Simulation summary

Calculations on a freestanding 1.3 nm (0001) film of TaN (tantalum nitride) in P6̄m2, #187 (thickness 9 atomic layers, two Ta-terminated surfaces, plus an ordered top-side Cl adlayer, areal density 6.7 at./nm²) with PBEsol on rescaled r²SCAN geometries (remark: a slightly lower magnetic state may exist) yield a density of states at the Fermi level (per atom of the conductor) of 0.217 states/(eV atom).
With DFT-r2SCAN, we obtain for an O atom (bonded to 3 Ga; 3.42 Å from the defect) at an O vacancy with one H 2.3 Å away (charge -1; as H on metal; the missing O was bonded to 3 Ga; the metals nearest to the vacant site are Ga at 1.0 Å, Ga at 1.7 Å, Ga at 3.0 Å, Ga at 3.5 Å and Ga at 3.6 Å) in Ga₂O₃ (amorphous) (remark: such values missed their lab check; a learned potential made the glass; metals trap two of the electrons; includes a lasting rearrangement of the glass) a quadrupole coupling C_Q of ¹⁷O of 6.15 MHz and a field-gradient asymmetry η of 0.59.
With rev-vdW-DF2, we obtain for an AbC AbC parallel bilayer, CdI₂-type ZnBr₂ on SnSe₂ (stacking sequence read from the bottom up, capital letters denote anions, lattice-matched by strain) (remark: not checked against measurements) an electrostatic potential step (vacuum above minus below) of 114.5 mV, an interlayer shear mode of rigid layers of 14.7 cm-1 and an interlayer breathing mode of rigid layers of 27.1 cm-1.
Calculations on a Ga atom (bonded to 4 O; 3.33 Å from the defect) at an O vacancy holding two H (charge 0; as two H on metals; the missing O was bonded to 3 Ga; nearest metals Ga at 1.8 Å, Ga at 2.1 Å, Ga at 2.2 Å, Zn at 3.4 Å and Ga at 3.5 Å) in a-Ga-Zn-O (cation ratio Ga:Zn = 2:1) with LAK on r²SCAN geometries (remark: such values missed their lab check; a learned potential made the glass) yield a quadrupole coupling C_Q of ⁷¹Ga of 17.5 MHz.
Calculations on *SiCl₃OH decomposition to *SiCl₃ + *OH over the Si-terminated (110) facet of Mo₃Si already covered by 11.8 O adatoms per nm² (supercell area of 1.35 nm²) with harmonic transition-state theory on rev-vdW-DF2 (remark: this method missed its lab check on clean surfaces' barriers; the layer has a lower arrangement that the search missed; the surface itself rearranges; only an estimate, as no saddle converged) yield a log10 of the reaction probability per collision from the gas (300 °C, if the layer doesn't block it) of -14.2.
Calculations on the EtCp-covered Mo(110) surface (2.3 ligands/nm²) with one O adatom added (supercell area of 1.75 nm²) with rev-vdW-DF2 yield a shortest bond from adsorbate O to surface Mo of 2.01 Å.
Calculations on an O vacancy (charge +2; 5.5 Å into the amorphous InGaZn4O7 from the interface; nearest its centre are Zn at 2.2 Å, In at 2.4 Å and O at 2.5 Å) in a stack of amorphous InGaZn₄O₇ with an amorphous HfO₂ overlayer with PBEsol on HSE06 geometries (remark: atoms' shifts narrowly missed their lab check; one small model of the interface; includes a wider rearrangement of the stack) yield an initial-state Zn 2p binding-energy shift caused by the defect (one atom 2.2 Å from the defect's centre) of 0.92 eV, an initial-state In 3d binding-energy shift caused by the defect (one atom 2.4 Å from the defect's centre) of 0.56 eV, an initial-state O 1s binding-energy shift caused by the defect (one atom 2.5 Å from the defect's centre) of -0.43 eV, an initial-state Zn 2p binding-energy shift caused by the defect (one atom 2.8 Å from the defect's centre) of 0.37 eV, an initial-state O 1s binding-energy shift caused by the defect (one atom 2.8 Å from the defect's centre, the lower in value of 2 sorts there) of 0.10 eV and an initial-state O 1s binding-energy shift caused by the defect (one atom 2.8 Å from the defect's centre, the higher in value of 2 sorts there) of 0.49 eV.
Calculations on a Si-for-Hf substitution next to a Mg-for-Hf substitution in HfO₂ (hafnium oxide) in Pca2₁, #29 (charge -1, spin 1/2, about C1 symmetry, nucleus: O with 1 Mg at 2.03 Å and 2 Hf at 2.04 to 2.11 Å, 2.98 Å from the atom with the most spin) with DFT-HSE06 (remark: this charge is never the stable one; the electron may be partly the host's own) yield an isotropic ¹⁷O hyperfine coupling a of -4.65 MHz, an axial ¹⁷O hyperfine coupling b (A∥ = a + 2b) of -3.32 MHz, a quadrupole coupling eQVzz/h of ¹⁷O of 1.42 MHz, a field-gradient asymmetry η of 0.14, a net spin on the atom (in its Voronoi cell) of 0.018 electrons and a net s spin on the atom (in its PAW sphere) of 0.001 electrons.
Calculations on an O atom (neighbours In at 2.02 Å (which has 5 O), In at 2.08 Å (6 O), In at 2.09 Å (5 O)) in a-In-Ga-O (cation ratio In:Ga = 1:1) (pristine, quenched model 6, 1 eV broadening, energies calibrated against the measured ZnO peak) with r²SCAN with a full core hole (remark: not checked against measurements; a learned potential made the glass) yield a peak cross-section of the O K-edge absorption (1st of 4 peaks) of 1.19 Mb, a peak cross-section of the O K-edge absorption (2nd of 4 peaks) of 0.64 Mb, a peak cross-section of the O K-edge absorption (3rd of 4 peaks) of 0.81 Mb and a peak cross-section of the O K-edge absorption (4th of 4 peaks) of 0.43 Mb.
Calculations on Ti-decorated Σ5 (210)[001] symmetric tilt GB in face-centred cubic Al (on Al sites, solute coverage 2.8 atoms/nm²) with DFT-r2SCAN yield a shortest Ti-Al distance of 2.70 Å and an expansion normal to the boundary, relative to the clean one of -0.05 Å.
With rev-vdW-DF2, we obtain for the band of the Si-O stretch of OH bonded to Si (mixed with the motion of the slab's own bonds; bend of OH bonded to Si; the lower in wavenumber of 2 such; one mode per cell) at the reacting site before the step Zn-O-H* + Hf(NMe2)4 → Zn-O-Hf(NMe2)3* + HNMe2 (earlier: ZnMe2 binds at O-H and loses Me as CH4, then H2O replaces the grafted group's Me with OH, releasing CH4) on low-cristobalite SiO₂(101) (single-silanol coverage: 4.9 nm⁻²) (1.6 nm² surface cell) a mean length of the stretching bonds of 1.642 Å.
With DFT-HSE06, we obtain for an oxygen vacancy with S added, close to the interface between Al₂O₃ and As-terminated In₀.₅Ga₀.₅As(001) (in amorphous Al₂O₃, 1.0 Å from interface 1, where the upper (001) face of In₀.₅Ga₀.₅As, terminated by As, meets Al₂O₃) (remark: one site in one model; shallow levels aren't counted) a stable charge across the gap of In0.5Ga0.5As of 0.00 e.
Calculations on an isolated Ge adatom on Ta(100) with r²SCAN+rVV10 (remark: this method missed its lab check on barriers) yield a hopping diffusion barrier in the easiest direction of 2.188 eV and a barrier for exchange with a surface atom of 2.526 eV.
With DFT-HSE06, we obtain for the Ga vacancy next to an As antisite on the Ga site in zincblende GaAs (charge -2, spin 1/2, about Cs symmetry, nucleus: As with 3 Ga at 2.43 to 2.44 Å, 7.84 Å from the atom with the most spin) (remark: the isotropic part lacks core polarization; in a test radical the isotropic part was over 25% off the all-electron value) a principal ⁷⁵As hyperfine value (smallest in size) of 84.7 MHz, a principal ⁷⁵As hyperfine value (middle in size) of 86.4 MHz and a principal ⁷⁵As hyperfine value (largest in size) of 98.3 MHz.
Calculations on an In atom (bonded to 5 O at 2.05 to 2.34 Å) in amorphous In-Ga-Zn oxide (In:Ga:Zn = 3:1:1) (defect-free, quenched sample 5) with DFT-r2SCAN (remark: such values missed their lab check, which had only other elements; a learned potential made the glass) yield a quadrupole coupling C_Q of ¹¹⁵In of 255 MHz and a field-gradient asymmetry η of 0.82.
With rev-vdW-DF2, we obtain for the reaction Al(hfac)(CH3)* → Al(hfac)* + CH3* on Al/Cu-terminated θ-CuAl2(101) (hfac: hexafluoroacetylacetonate) a Al-C distance in the transition state (breaking bond) of 2.70 Å, a magnitude of the transition state's imaginary frequency (rigid slab) of 95 cm-1, a net Bader charge on the adsorbate in the transition state of -1.19 e and a zero-point correction to the forward barrier of -0.03 eV.